Formula  Space group  System  Functional  Remark  Result
Zr2VSe6  R-3  -  PBEsol  -  average DOS within approximately ±0.4 eV of the Fermi level 0.475 states/eV per atom; spin polarization around the Fermi energy 67.29 %; largest atomic spin magnetic moment 1.191 Bohr magnetons
Na4Br3Cl  #221  -  PBEsol  -  excess enthalpy over a mechanical mixture of Fm-3m NaCl and Fm-3m NaBr 8.267 meV per atom
RbIrTe2  R-3m  (11-20) surface, 10.3 Å film  HSE06  -  ionisation energy 3.6 eV
Hf5Bi4  #87  neutral Bi_i, 27-atom cell, Bi-rich growth conditions  MACE-MPA-0 (machine-learned potential)  -  defect formation enthalpy ΔHf 2.6 eV
Ru2NiCu  #123  (110) face, 5.4 Å slab  HSE06  -  average DOS within approximately ±0.2 eV of the Fermi level 0.919 states/eV per atom
Ta2Ru  #123  -  r2SCAN+D3(BJ)  -  calculated VBM–CBM gap 0.0 eV
CaFeNiSi2  #119  Zn_Fe, 1 in every 5 substituted  HSE06  -  substitution energy -0.3 eV
TiNbGe  #129  (100) face, 10.8 Å slab  r2SCAN  -  mean nearest-neighbor separation 2.640 Å; separation of the film's two opposite outermost atomic planes 9.501 Å; shortest interatomic contact 2.577 Å
In2F3  #12  (010) face, 8.6 Å slab  EV93  -  ionisation energy 4.5 eV
NiAs-type titanium monosulphide  -  -  HSE06  -  average DOS within approximately ±0.4 eV of the Fermi level 0.374 states/eV per atom
SrMg2Rh  #63  (001) face, 8.0 Å slab  PET-OMAD-S (machine-learned potential)  -  surface energy σ 0.8 J m-2
ScHfN2  #166  (11-20) face, 9.5 Å slab  rMS-RPBEl  doubtful: it includes the strain energy of another functional's geometry  surface energy σ 2.9 J m-2
CaCo2Si2  -  (100) film, around 10 angstroms thick, outermost cobalt swapped out for palladium  HSE06  -  calculated VBM–CBM gap 0.0 eV
NbRuCo4  F-43m  Zr substituting for Nb, 1 in 4  rVV10  doubtful: it includes the strain energy of another functional's geometry  substitution energy -0.4 eV
RbNaMgO2  #15  (001) face, 9.3 Å slab  LDA  doubtful: it includes the strain energy of another functional's geometry  surface energy σ 0.9 J m-2
NbRh3  Pm-3m  Ta substituting for Rh, 3.7% Ta  HISS  doubtful: the cell isn't fully relaxed  average DOS within approximately ±0.4 eV of the Fermi level 0.386 states/eV per atom
Yb2MnS4 thiospinel  -  neutral Yb_Mn, 28-atom cell, μi = μi(pure element)  PET-OMat-S (machine-learned potential)  -  defect formation enthalpy ΔHf -2.3 eV
Cr8B3C  #89  -  r2SCAN-L  -  volume 9 Å³ per atom
Mg2La2Bi2O  I4/mmm  -  r2SCAN  -  average DOS within approximately ±0.4 eV of the Fermi level 0.438 states/eV per atom
Co2Al3  #139  -  r2SCAN  -  average DOS within approximately ±0.2 eV of the Fermi level 0.267 states/eV per atom; spin polarization around the Fermi energy 54.54 %; arithmetic mean of the Voigt and Reuss shear moduli 91.46 GPa; Young's modulus (Voigt–Reuss–Hill average) 230.6 GPa; elastic stiffness c11 251.9 GPa; elastic stiffness c12 124.7 GPa
Mo2SSeTe2  -  neutral V_Se in a sheet, 36-atom cell, μi = μi(pure element)  HSE06  -  defect formation enthalpy ΔHf 3.0 eV
FrNa2SbS4  #121  -  PET-MAD-S 1.6 (machine-learned potential)  -  lowest ω_opt(Γ) (< 0 if imaginary) 43.22 cm^-1
HfTaVC2  #160  neutral v_Hf, cell size N_atoms = 35  LDA  -  average DOS within approximately ±0.4 eV of the Fermi level 0.491 states/eV per atom
Ta5W4Zn  P4/mmm  -  HSE06  doubtful: it includes the strain energy of another functional's geometry  ΔHf -0.1 eV per atom
Sr2Ag4BiSb3  #21  Ga_Sb (4-fold site), 1 in every 9 substituted  HSE06  -  average DOS within approximately ±0.4 eV of the Fermi level 0.238 states/eV per atom
2H-YCuO2  P63/mmc  Cd substituting for Cu, 1 in 8  AK13  -  total magnetic moment per cell 1 Bohr magnetons; largest atomic spin magnetic moment 0.218 Bohr magnetons
SrAl2P2  #194  neutral V_P, 40-atom cell, μi = μi(pure element)  PET-OMat-S (machine-learned potential)  -  defect formation enthalpy ΔHf 3.3 eV
Cu2CrS4  #121  sheet, 2-layer  r2SCAN+rVV10  -  electron affinity 5.2 eV
MnNi3Te4  #215  -  MACE-MPA-0 (machine-learned potential)  not the ground state  arithmetic mean of the Voigt and Reuss shear moduli 19.59 GPa; Young's modulus (Voigt–Reuss–Hill average) 48.71 GPa; elastic stiffness c11 50.80 GPa; elastic stiffness c12 21.96 GPa; elastic stiffness c44 24.06 GPa; max. Γ phonon freq. (computed cell) 231.4 cm^-1
GdSbO4  #13  -  SevenNet-0 (machine-learned potential)  -  volume 13 Å³ per atom
Pt3Au  #47  neutral V_Pt (next to 4 Au and 8 Pt), 32-atom cell, Pt-rich growth conditions  SevenNet-l3i5 (machine-learned potential)  -  defect formation enthalpy ΔHf 0.6 eV
ZrNi5Al4  #123  -  EAM (force field)  -  elastic stiffness c44 60.97 GPa; Poisson's ratio (Voigt–Reuss–Hill average) 0.395